Computed values

compound, system, theory, remark, result
"hydroxyl-terminated monoclinic HfO2 (-111) (terminal OH: 2.3 nm⁻², bridging OH: 2.3 nm⁻², H2O: 2.3 nm⁻²)", "surface O atom (bonded to H and 2 Hf; 0.6 Å below the adsorbate-free surface's top heavy atom) beside the adsorbed product of the step O-H* + Zr(NMe2)4 → O-Zr(NMe2)3* + HNMe2, adsorbed at an areal density of 0.76/nm²", r2SCAN+rVV10, the product may have lower forms, bond length d(O-H) 0.96 Å; min. O-Hf bond distance 2.18 Å; O-Hf bond length (max) 2.39 Å
amorphous SiO2 with 4.1 OH groups/nm², "O atom (in a molecule with no bond to the surface; bonded to H and C; accepting 2 H bonds from O, donating an H bond to O) of intact adsorbed tBuOH, adsorbed at an areal density of 0.69/nm²", r2SCAN+rVV10, "one small patch, and a learned potential made the glass; the surface is metastable, as it has a lower form", bond length d(O-H) 0.97 Å; bond length d(O-C) 1.48 Å; shortest d(H···A) of the accepted O–H···A hydrogen bonds 1.70 Å; r(H···O) as hydrogen-bond donor 2.27 Å; vertical position with respect to the top non-H surface atom prior to adsorption -0.7 Å